[GGA-PBE] silicon carbide (SiC) [No. 160], gallium at the silicon position, under -1% of biaxial strain in the (111) plane, 1 in 16: computed largest eigenvalue gap in the neighborhood of the Fermi level = 1.306 eV, computed E_LUMO − E_HOMO = 0.000 eV [lab value: undoped SiC (phase not stated): band gap = 3.25 eV]
[GGA-PBEsol] zinc aluminate (ZnAl2O4) [No. 141], indium at the zinc position, 1 in 4: computed largest eigenvalue gap in the neighborhood of the Fermi level = 3.119 eV, computed E_LUMO − E_HOMO = 0.000 eV
[PBE0] Bi3 Ge1 Sb1 Te7 [No. 156]: computed largest eigenvalue gap in the neighborhood of the Fermi level = 1.181 eV, computed E_LUMO − E_HOMO = 1.181 eV
[GGA-PBE] In1 N4 Y3 [No. 139], tin at the indium position, 1 in 4: computed largest eigenvalue gap in the neighborhood of the Fermi level = 0.317 eV, computed E_LUMO − E_HOMO = 0.000 eV